elementary step H$_2$O* ⟶ OH* + H* on a Ru(10$\bar{1}$5) surface precovered with 2,4-dimethylpentadienyl (C7H11) at 1.2 nm⁻², 1.69 nm² cell, dmpd: 2,4-dimethylpentadienyl
functional: r²SCAN+rVV10//rev-vdW-DF2
remark: the same calculation in rev-vdW-DF2 missed its lab check on clean surfaces' barriers; the clean surface's cell may differ in width
ΔΔE_TS (covered − clean, each vs. gas phase): 0.11 eV